Calculated properties

Task: estimate the transition-state theory on optB88-vdW//r2SCAN+rVV10 result for Si2H6 adsorbed on a-SiO2 in the dried state (surface concentration of free OH: 1.4/nm²) with Si sites that are strained and exposed (1.45 nm² supercell) (remark: not checked against measurements; a lower, reacted state exists; one patch of a glass that a learned potential made; the slab has a lower form).
Answer: Arrhenius activation energy Ea,des for desorption of the intact molecule, T = 250 °C 0.56 eV, 150 °C rate constant for desorption as the intact molecule, as log10(k/s⁻¹) 8.9, 250 °C rate constant for desorption as the intact molecule, as log10(k/s⁻¹) 10.2, 350 °C rate constant for desorption as the intact molecule, as log10(k/s⁻¹) 11.1 and 450 °C rate constant for desorption as the intact molecule, as log10(k/s⁻¹) 11.7

Task: estimate the transition-state theory on ωB97M-V//r2SCAN+rVV10 result for bis(ethylcyclopentadienyl)ruthenium adsorbed on a full inhibitor layer of aniline (bound by aniline + OH* → C6H6N* + H2O; 4.2 per nm²), less one molecule per cell, on a-HfO2 (6.7 OH/nm²) (1.19 nm² supercell) (remark: not checked against measurements; one patch of a glass that a learned potential made; with estimated vibrations).
Answer: Arrhenius activation energy Ea,des for desorption of the intact molecule, T = 250 °C 0.82 eV, 150 °C rate constant for desorption as the intact molecule, as log10(k/s⁻¹) 8.4, 250 °C rate constant for desorption as the intact molecule, as log10(k/s⁻¹) 10.3 and 350 °C rate constant for desorption as the intact molecule, as log10(k/s⁻¹) 11.6

Q: What does transition-state theory on rev-vdW-DF2//r2SCAN+rVV10 give for bis(cyclopentadienyl)dihydridomolybdenum adsorbed on a full inhibitor layer of acetic acid (bound by AcOH → C2H3O* + O* + ½ H2; 3.9 per nm²), less one molecule per cell, on clean molybdenum (110) surface (1.54 nm² supercell) (remark: not checked against measurements; with estimated vibrations)?
A: The Arrhenius activation energy Ea,des for desorption of the intact molecule, T = 250 °C is 1.16 eV, the 150 °C rate constant for desorption as the intact molecule, as log10(k/s⁻¹) is 4.7, the 250 °C rate constant for desorption as the intact molecule, as log10(k/s⁻¹) is 7.4 and the 350 °C rate constant for desorption as the intact molecule, as log10(k/s⁻¹) is 9.1.

Task: estimate the transition-state theory on HSE06-D3(BJ)//r2SCAN+rVV10 result for dimethylbis(methylcyclopentadienyl)hafnium adsorbed on a full inhibitor layer of acetylacetone (enol) (bound by Hacac + NH2* → C5H7O2* + NH3; 3.4 per nm²) on amorphous Si3N4 film surface with NH2 and NH site densities of 4.3 and 4.3 nm⁻², respectively (1.16 nm² supercell) (remark: not checked against measurements; one patch of a glass that a learned potential made; the slab has a lower form; with estimated vibrations).
Answer: Arrhenius activation energy Ea,des for desorption of the intact molecule, T = 250 °C 0.68 eV, 150 °C rate constant for desorption as the intact molecule, as log10(k/s⁻¹) 10.2, 250 °C rate constant for desorption as the intact molecule, as log10(k/s⁻¹) 11.8 and 350 °C rate constant for desorption as the intact molecule, as log10(k/s⁻¹) 12.9

Q: What does transition-state theory on HSE06-D3(BJ)//r2SCAN+rVV10 give for H2 adsorbed on a full inhibitor layer of iodoethane (bound by EtI + H* → C2H5* + HI; 4.5 per nm²) on a-Al2O3 (7.2 OH/nm²) (1.11 nm² supercell) (remark: r2SCAN+rVV10 missed its lab check on layers' densities and losses; one patch of a glass that a learned potential made; the slab has a lower form)?
A: The Arrhenius activation energy Ea,des for desorption of the intact molecule, T = 250 °C is 0.04 eV, the 150 °C rate constant for desorption as the intact molecule, as log10(k/s⁻¹) is 12.6, the 250 °C rate constant for desorption as the intact molecule, as log10(k/s⁻¹) is 12.8, the 350 °C rate constant for desorption as the intact molecule, as log10(k/s⁻¹) is 12.8 and the 450 °C rate constant for desorption as the intact molecule, as log10(k/s⁻¹) is 12.8.

Q: What does transition-state theory on ωB97M-V//r2SCAN+rVV10 give for (cyclopentadienyl)tris(dimethylamido)hafnium adsorbed on a-Ta2O5 (4.7 OH/nm²) (1.27 nm² supercell) (remark: not checked against measurements; one patch of a glass that a learned potential made; the slab has a lower form)?
A: The Arrhenius activation energy Ea,des for desorption of the intact molecule, T = 250 °C is 2.05 eV, the 150 °C rate constant for desorption as the intact molecule, as log10(k/s⁻¹) is -2.4, the 250 °C rate constant for desorption as the intact molecule, as log10(k/s⁻¹) is 2.2, the 350 °C rate constant for desorption as the intact molecule, as log10(k/s⁻¹) is 5.4 and the 450 °C rate constant for desorption as the intact molecule, as log10(k/s⁻¹) is 7.6.

Q: What does transition-state theory on rev-vdW-DF2//r2SCAN+rVV10 give for methanesulfonic acid adsorbed on clean tungsten (110) surface (1.13 nm² supercell) (remark: this method missed its lab check on desorption; a lower, reacted state exists)?
A: The Arrhenius activation energy Ea,des for desorption of the intact molecule, T = 250 °C is 0.99 eV, the 150 °C rate constant for desorption as the intact molecule, as log10(k/s⁻¹) is 5.5, the 250 °C rate constant for desorption as the intact molecule, as log10(k/s⁻¹) is 7.7, the 350 °C rate constant for desorption as the intact molecule, as log10(k/s⁻¹) is 9.2 and the 450 °C rate constant for desorption as the intact molecule, as log10(k/s⁻¹) is 10.3.

Q: What does transition-state theory on r2SCAN+rVV10 give for Mo(C6H6)2 adsorbed on a full inhibitor layer of bis(dimethylamino)dimethylsilane (bound by SiMe2(NMe2)2 → SiC4H12N* + C2H6N*; 1.1 per nm²), less one molecule per cell, on bare TiN(100) (1.78 nm² cell) (remark: not checked against measurements; a structure isn't fully relaxed; its electronic state is in doubt; with estimated vibrations)?
A: The Arrhenius activation energy Ea,des for desorption of the intact molecule, T = 250 °C is 0.87 eV, the log10 of the prefactor of molecular desorption in s⁻¹ at 250 °C is 16.4, the 150 °C rate constant for desorption as the intact molecule, as log10(k/s⁻¹) is 6.1, the 250 °C rate constant for desorption as the intact molecule, as log10(k/s⁻¹) is 8.1 and the 350 °C rate constant for desorption as the intact molecule, as log10(k/s⁻¹) is 9.4.

Task: estimate the transition-state theory on r2SCAN+rVV10 result for bis(ethylcyclopentadienyl)ruthenium adsorbed on a full inhibitor layer of trimethoxy(propyl)silane (bound by Si(nPr)(OMe)3 → SiC6H15O3* + ½ H2; 1.9 per nm²), less one molecule per cell, on clean ruthenium (0001) surface (1.57 nm² supercell) (remark: not checked against measurements; with estimated vibrations).
Answer: Arrhenius activation energy Ea,des for desorption of the intact molecule, T = 250 °C 1.47 eV, log10 of the prefactor of molecular desorption in s⁻¹ at 250 °C 18.5, 150 °C rate constant for desorption as the intact molecule, as log10(k/s⁻¹) 0.9, 250 °C rate constant for desorption as the intact molecule, as log10(k/s⁻¹) 4.3 and 350 °C rate constant for desorption as the intact molecule, as log10(k/s⁻¹) 6.6

Task: estimate the transition-state theory on HSE06-D3(BJ)//r2SCAN+rVV10 result for tetrakis(dimethylamido)hafnium adsorbed on a full inhibitor layer of trimethoxy(propyl)silane (bound by Si(nPr)(OMe)3 + H* → SiC5H13O2* + CH4O; 2.0 per nm²) on a-TiO2 (4.1 OH/nm²) (1.46 nm² supercell) (remark: not checked against measurements; one patch of a glass that a learned potential made; with estimated vibrations).
Answer: Arrhenius activation energy Ea,des for desorption of the intact molecule, T = 250 °C 0.85 eV, 150 °C rate constant for desorption as the intact molecule, as log10(k/s⁻¹) 8.9, 250 °C rate constant for desorption as the intact molecule, as log10(k/s⁻¹) 10.9 and 350 °C rate constant for desorption as the intact molecule, as log10(k/s⁻¹) 12.2

Task: estimate the transition-state theory on rev-vdW-DF2//r2SCAN+rVV10 result for bis(ethylcyclopentadienyl)ruthenium adsorbed on a full inhibitor layer of butanethiol (bound by BuSH + OH* → C4H9S* + H2O; 3.0 per nm²) on hydroxylated m-ZrO2(-111) with 4.5 bridging OH/nm² (1.33 nm² supercell) (remark: not checked against measurements; with estimated vibrations).
Answer: Arrhenius activation energy Ea,des for desorption of the intact molecule, T = 250 °C 0.64 eV, 150 °C rate constant for desorption as the intact molecule, as log10(k/s⁻¹) 10.6, 250 °C rate constant for desorption as the intact molecule, as log10(k/s⁻¹) 12.1 and 350 °C rate constant for desorption as the intact molecule, as log10(k/s⁻¹) 13.1

Q: What does transition-state theory on rev-vdW-DF2//r2SCAN+rVV10 give for tricarbonyl(trimethylenemethane)ruthenium adsorbed on a full inhibitor layer of acetylacetone (enol) (bound by Hacac → C5H7O2* + ½ H2; 2.4 per nm²), less one molecule per cell, on clean platinum (111) surface (1.67 nm² supercell) (remark: not checked against measurements; with estimated vibrations)?
A: The Arrhenius activation energy Ea,des for desorption of the intact molecule, T = 250 °C is 2.05 eV, the 150 °C rate constant for desorption as the intact molecule, as log10(k/s⁻¹) is -5.6, the 250 °C rate constant for desorption as the intact molecule, as log10(k/s⁻¹) is -0.9 and the 350 °C rate constant for desorption as the intact molecule, as log10(k/s⁻¹) is 2.3.

Task: estimate the transition-state theory on HSE06-D3(BJ)//r2SCAN+rVV10 result for MoCl5 adsorbed on a full inhibitor layer of aniline (bound by aniline + OH* → C6H6N* + H2O; 2.7 per nm²), less one molecule per cell, on amorphous MoO3 with 4.1 OH per nm² (a model of molybdenum's native oxide) (1.46 nm² cell) (remark: not checked against measurements; one patch of a glass that a learned potential made; with estimated vibrations).
Answer: Arrhenius activation energy Ea,des for desorption of the intact molecule, T = 400 °C 1.74 eV, 250 °C rate constant for desorption as the intact molecule, as log10(k/s⁻¹) 0.6, 400 °C rate constant for desorption as the intact molecule, as log10(k/s⁻¹) 4.4 and 550 °C rate constant for desorption as the intact molecule, as log10(k/s⁻¹) 6.7